- BaMg2Ge2, (100) surface slab, thickness: approx. 9 Å: optB86b-vdW work function 3.32 eV